Crystal & System & Theory & Remark & Result \\
\hline
parallel bilayer of Bi2SeTe2 in AbCaB AbCaB stacking & stacking sequence read from the bottom up, capital letters denote anions & r²SCAN+rVV10 & not checked against measurements & energy relative to AbCaB CaBcA stacking 16.17 meV per unit cell \\
a parallel bilayer of Bi2Te3 in AbCaB BcAbC stacking & sites lettered from the bottom, anions in capitals & rev-vdW-DF2 & not checked against measurements; sensitive to the choice of valence shells & energy relative to AbCaB CaBcA stacking 166.86 meV per unit cell; interlayer spacing d (between the facing atomic planes) 3.852 Å \\